Compound; Symmetry; System; Theory; Remark; Result
NiSi2; Fm-3m; Sn atom occupying a Ni lattice site; PBEsol on r2SCAN geometries; not checked against measurements; heat of solution of tin (references: bulk Sn and bulk Ni) 5.32 eV
GaN; -; defect pair of a Cd atom occupying a Ga lattice site and a Ca atom occupying a Ga lattice site, ground-state configuration in each charge state; HSE06; "the spin is unsure; not checked against measurements"; "hydrostatic strain-induced shift in formation energy for charge state q = +1 at ΔV/V = -1.5%, with E_F at the valence band maximum 378 meV; hydrostatic strain-induced shift in formation energy for charge state q = +1 at ΔV/V = +1.5%, with E_F at the valence band maximum -371 meV; formation energy at -2% (001) biaxial strain relative to the unstrained crystal, charge state +1, Fermi level at the valence band maximum 848 meV; formation energy at -1% strain under [100] uniaxial stress relative to the unstrained crystal, charge state +1, energetically most favourable orientation, Fermi level at the valence band maximum 141 meV; formation energy at +1% strain under [100] uniaxial stress relative to the unstrained crystal, charge state +1, energetically most favourable orientation, Fermi level at the valence band maximum -149 meV"
the reaction Ir(acac)3* → Ir(CH3C(O)CC(CH3)O)(acac)2* + H* on Ir(211) precovered with 1.1 acac per nm²; -; 1.82 nm² cell, acac: acetylacetonate; RPBE//rev-vdW-DF2; any barrier to entering the layer is left out; transition-state level on the energy profile, with the gas-phase reactant as zero 1.95 eV
N dangling bond (backed by two Si) with S in place of the N near the interface of SiO2 on Si3N4; -; a-Si3N4 side of interface 1, d = 4.4 Å; TASK; "one site in one model; one charge is only metastable; the glass itself may hold the carrier; the same calculation in HSE06 missed its lab check"; "thermodynamic transition level ε(+2/+1) relative to the valence band maximum of amorphous Si3N4 -0.36 eV; thermodynamic transition level ε(+2/0) relative to the valence band maximum of amorphous Si3N4 -0.33 eV; thermodynamic transition level ε(+1/0) relative to the valence band maximum of amorphous Si3N4 -0.31 eV"
densified glassy SiO2; -; reaction Si-O + H2 → Si-H + H-O of one molecule with one Si-O bond, lowest identified by screening such bonds; PBE0-D3(BJ) on r2SCAN+rVV10 geometries; "the same calculation in r2SCAN+rVV10 missed its lab check on reaction energies; the glass is a bond-switching model"; energy of the product minus that of the free molecule plus the empty glass 0.24 eV
gaseous La(NMe2)2(OH)⁺; -; doublet, cation of: bis(dimethylamido)(hydroxo)lanthanum; ωB97X-D3(BJ); -; "max Hirshfeld ρ_spin (one NMe2 ligand) 0.95; unpaired spin population on the hydroxyl ligand from Hirshfeld analysis 0.00"
amorphous indium gallium zinc oxide with an atomic ratio of In:Ga:Zn = 3:1:1; -; "O atom (bonded to 4 In; 3.05 Å from the defect) at interstitial H (charge +1; as a hydroxyl; nearest metals In at 2.6 Å, In at 2.6 Å, In at 2.6 Å, Ga at 2.7 Å and In at 2.8 Å)"; r2SCAN; "such values missed their lab check; a learned potential made the glass; includes a lasting rearrangement of the glass"; "C_Q(¹⁷O) 1.94 MHz; asymmetry parameter η of the electric field gradient tensor 0.71"
amorphous In-Ga-Zn oxide (In:Ga:Zn = 1:3:6); -; "O atom (bonded to 2 Ga and 2 Zn; 3.25 Å from the defect) at an O vacancy (charge +2; the missing O was bonded to 1 Ga and 3 Zn; nearest metals Zn at 1.7 Å, Ga at 2.3 Å, Ga at 2.6 Å, Zn at 2.8 Å and Zn at 2.8 Å)"; LAK on r2SCAN geometries; "such values missed their lab check; a learned potential made the glass; includes a lasting rearrangement of the glass"; C_Q(¹⁷O) -2.30 MHz
Pt atom occupying an Ti site in amorphous Ti35Al15N50; -; arithmetic mean over sites; RPBE on r2SCAN geometries; "not checked against measurements; a learned potential made the glass; some hops differ from the host atom's; only 1 site gave a value; sites were chosen for an easy hop of the host's atom"; "binding energy with an adjacent titanium vacancy, positive when binding is favorable -0.19 eV; E_a(vacancy hop) − E_a(Ti self-hop), from barrier difference minus vacancy binding 0.42 eV"
AlN; -; defect pair of a Ti atom occupying an Al lattice site and a Ge atom occupying an Al lattice site, charge -1, spin 1/2, about Cs symmetry, nucleus: Al with 4 N at 1.83 to 1.91 Å, 3.29 Å from the atom with the most spin, mean of 2 alike; DD-PBE0 on HSE06 geometries; -; "aluminum-27 nuclear quadrupole coupling eQV_zz/h -5.75 MHz; net unpaired spin inside the atomic Voronoi polyhedron 0.003 electrons"
gaseous In(CH3O)2Cl; -; -; ωB97X-D3(BJ); -; dipole moment μ 0.31 D
added bromine atom in amorphous TiSi; -; in one cell, at the highest saddle of the easiest endless path, with nearby atoms Ti 2.40, Ti 2.42, Ti 2.47, Ti 2.68, Ti 3.00 Å away, without zero-point energy; r2SCAN; "not checked against measurements; a site's energy may be too low, if the glass itself settled; a saddle's energy may be too low, if the glass itself settled; a most stable site has a host atom moved to another place, and a lower one may have been missed; for H in metallic glasses such barriers are mostly above the measured ones; a learned potential made the glass"; diffusion activation energy E_D 3.27 eV
beta-Si3N4; -; defect pair of H at an interstitial site and a N vacancy, 3-fold Si-coordinated N site, mean distance 1.74 Å, total magnetic moment 0 μB for q = 0 and 1 μB for q = -1, metastable configuration for q = 0; HISS + one-dimensional multiphonon theory with HSE06 coupling; "one charge is never the lowest (negative U); one vibration describes it poorly; from an extrapolated curve; depends on where the coupling is taken; such values missed their lab check badly, and real capture can be far faster"; direct multiphonon-emission cross section for conduction-band electron capture at 300 K, q = 0 5.5e-16 cm²
perovskite SrZrO3 with 1 In for Zr and 1 F for O in 8 formula units; -; lowest arrangement found, stress-free, space group P1, pseudocubic axes a ≤ b ≤ c; PBEsol on r2SCAN+rVV10 geometries; not checked against measurements; "mean Born effective charge Z*_aa of In 3.81 e; average Born dynamical charge of In along b 3.86 e; site-averaged BEC of In along c 3.25 e; mean Born effective charge Z*_aa of O -2.75 e; average Born dynamical charge of O along b -2.75 e; site-averaged BEC of O along c -2.64 e"
a-GaZnO (Ga:Zn = 5:1); -; "O atom (bonded to 3 Ga; 2.70 Å from the defect) at interstitial H (charge -1; as H on metal; nearest metals Zn at 1.7 Å, Ga at 1.7 Å, Zn at 2.5 Å, Ga at 2.9 Å and Ga at 3.1 Å)"; LAK on r2SCAN geometries; "such values missed their lab check; a learned potential made the glass; usually not the lowest form at this charge"; C_Q(¹⁷O) 3.87 MHz
MoCl4–Cl bond-breaking step MoCl5* → MoCl4* + Cl* on Si-terminated t-MoSi2(112) with 6.5 CH3 nm⁻² preadsorbed; -; A = 1.24 nm²; rev-vdW-DF2; "this method missed its lab check on clean surfaces' barriers; the layer has a lower arrangement that the search missed; the surface itself rearranges; may include a further rebuilding of the surface; any barrier to entering the layer is left out"; transition-state level on the energy profile, with the gas-phase reactant as zero -0.69 eV
baddeleyite-type HfO2; -; defect pair of Li at an interstitial site and an Y atom occupying a Hf lattice site, charge -1, spin 1/2, about C1 symmetry, nucleus: Hf with 7 O at 2.08 to 2.26 Å, 3.21 Å from the atom with the most spin; HSE06; "hardly checked against measurements for such a metal; this charge is never the stable one; the orbital term is left out, and may be large; the isotropic part lacks core polarization"; "Hf-177 isotropic HFCC -15.8 MHz; axial part (A∥ − A_iso)/2 of the ¹⁷⁷Hf hyperfine tensor 5.67 MHz"
the reaction Al(CH3)2Cl* → Al(CH3)2* + Cl* on Al-terminated RuAl(100) precovered with 5.6 Cl per nm²; -; 1.07 nm² cell; optB88-vdW//rev-vdW-DF2; "the same calculation in rev-vdW-DF2 missed its lab check on clean surfaces' barriers; the search may have missed a lower arrangement of the layer; any barrier to entering the layer is left out; only an estimate, as no saddle converged"; transition-state level on the energy profile, with the gas-phase reactant as zero -0.69 eV
amorphous Al2O3 with 7.2 F atoms/nm²; -; "surface Al atom (bonded to 4 O and F, and to O of the adsorbate; 1.8 Å below the adsorbate-free surface's top heavy atom) beside intact adsorbed RuO4, surface coverage 0.90 nm⁻²"; r2SCAN ΔSCF on r2SCAN+rVV10 geometries; "its lab check passed, but had no case like this; one small patch, and a learned potential made the glass; the surface is metastable, as it has a lower form; its calibration, in a metal, may not carry over"; Al 2p3/2 BE (vs. E_vac of the adsorbate-free surface, one-point calibration to experiment) 81.85 eV
C substituting for Si at the coincidence interface of Si-terminated CoSi2(111) with bcc Ta(110); -; one solute atom per 1.22 nm², matched at 5:8 surface cells, rotated by 24.7°, Ta strained by 0.5% and -1.5%; r2SCAN; "not checked against measurements; an idealized interface, with no sites tried inside the Ta; the conductor would break within itself first"; E_FS^seg, bulk CoSi2 substitutional site to CoSi2 fracture surface (negative if bound) -1.07 eV
bixbyite In2O3; Ia-3; N on O's site next to Ti on In's site, charge +1, spin 1/2, on the In site with 6 O at a mean 2.19 Å, about C1 symmetry, nucleus: Ti with 5 O at 1.90 to 2.19 Å and 1 N at 2.02 Å, part of the defect, 2.02 Å from the atom with the most spin; HSE06; "transition-metal guests' couplings missed their lab check; this charge is never the stable one"; "⁴⁷Ti isotropic hyperfine coupling constant 5.21 MHz; dipolar hyperfine constant T for ⁴⁷Ti (A∥ = a_iso + 2T) 0.13 MHz"
V_O filled by one H in amorphous In-Sn-O, In:Sn = 9:1; -; averaged across sites; r2SCAN; "a learned potential made the glass; not checked against measurements; leaves out levels buried in the valence band, so may be too shallow; some of its traps are shallow in r2SCAN, and may ionise in a larger cell"; occupied Kohn–Sham defect level relative to the CBM, q = -1 0.06 eV
amorphous indium gallium zinc oxide with an atomic ratio of In:Ga:Zn = 2:1:3; -; Zn atom (bonded to 4 O at 1.88 to 2.11 Å), non-defective cell, melt-quench realization 4; r2SCAN; "such values missed their lab check; a learned potential made the glass"; "⁶⁷Zn quadrupole coupling constant (C_Q) -27.9 MHz; asymmetry parameter η of the electric field gradient tensor 0.59"
clean Ni(100); -; etch step CH3F(g) → CH3 (on 2 Ni) + F (on 2 Ni) (CH3F breaking its C-F bond), cell area 0.96 nm²; r2SCAN+rVV10; -; "ZPE(TS) − ZPE(adsorbed state) -0.13 eV; ZPE(TS) − ZPE(separated reactants) -0.10 eV; ΔZPE of adsorption before reaction 0.03 eV; zero-point energy correction to the reaction energy, from separated reactants to product -0.09 eV"
cleavage of the silicon–chlorine bond by aqueous F⁻ on a halogen-etched silicon surface modeled as a Si(SiH3)3–Cl cluster; -; explicit solvation by 4 further H2O, 1 mol dm⁻³ etchant, by an associative mechanism; r2SCAN-D4/SMD//B3LYP-D4; "this method missed its lab check; no saddle was found, so a constrained structure stands in for it"; free energy of the second transition state (Si–Cl bond breaking) relative to the isolated reactants at 25 °C -19.4 kJ mol⁻¹
La- and Cl-doped o-Hf0.5Zr0.5O2 (Pca2₁), La on 6.25% of cation sites and Cl on 3.12% of anion sites; -; mechanically free, single Hf15Zr15La2O62Cl2 SQS, monodomain, long axis as 1, polarization as 3, sign of P taken from the fluorite reference; LDA; not checked against measurements; "d33 piezoelectric coefficient -3.7 pm/V; d31 piezoelectric coefficient -0.9 pm/V; d32 piezoelectric coefficient -2.8 pm/V; d15 piezoelectric coefficient -1.6 pm/V; d24 piezoelectric coefficient 8.0 pm/V; effective thin-film piezoelectric constant d33,f, clamped in plane, along c -5.05 pm/V"
Ti(CH3)Cl3* + AlH2* -> Ti(CH3)Cl2* + AlH2Cl* on Al-terminated Al3Ti (110); -; -; r2SCAN+rVV10//rev-vdW-DF2; "the same calculation in rev-vdW-DF2 missed its lab check; may include the slab's own magnetism"; reaction barrier referenced to the separately adsorbed reactants 0.29 eV
Si(111), with one OH on each top Si atom; -; ordered monolayer of the silanetriol C8H20O3Si (O-H* + R-Si(OH)3 → O-Si(OH)2R* + H2O, R = octyl), 3.13 molecules per nm², 2 per cell; rev-vdW-DF2; "this kind of calculation missed its lab check; such tilts were far too large; the silanes aren't cross-linked"; average cant angle of the tails, measured from the surface normal 54.5 °
beta-Ga2O3; -; defect pair of a Hf atom occupying a Ga lattice site and a C atom occupying an O lattice site, ground-state configuration in each charge state; r2SCAN; not checked against measurements; "trace of the relaxation volume tensor for q = -1, E_F at the VBM 17.3 Å³; ΔV_rel (q = -1, E_F = E_C) 10.1 Å³; sensitivity of the defect formation energy to biaxial tensile strain in the (001) plane, charge state -1, electron chemical potential at the VBM -292 meV/%; formation energy change per unit tensile strain under [100] uniaxial stress, q = -1, E_F at the valence band maximum -75 meV/%"
Ru2Al3; I4/mmm; vacancy-mediated Cr diffusion, replacing ruthenium, with a ruthenium-site vacancy as its partner; RPBE on r2SCAN geometries; "not checked against measurements; an upper bound; activation energies built on it missed their lab check"; "migration energy in the (001) plane 2.86 eV; upper bound on the 3D migration barrier 6.14 eV; highest transition-state energy among the impurity hops, referenced to the ground-state impurity–vacancy complex 2.59 eV"
orthorhombic HfO2 (Pbcn, nonpolar) with cation substitution levels of 3.12% Al and 3.12% Y and a compensating O-site vacancy fraction of 1.56%; -; stress-free, Hf30AlYO63 SQS supercell, one configuration; HSE06 on r2SCAN+rVV10 geometries; not checked against measurements; "highest occupied level relative to that of the polar Pca2_1 phase, aligned at the anions -0.32 eV; conduction-band-minimum shift from the polar Pca21 phase's value, anion-aligned 0.03 eV"
gas-phase dissociative electron attachment e⁻ + S(NHMe)(NEtMe) → S(NHMe)⁻ + NEtMe; -; -; ωB97M-V//ωB97X-D3(BJ); not checked against measurements; minimum energy thermochemically required for the reaction at 0 K 1.02 eV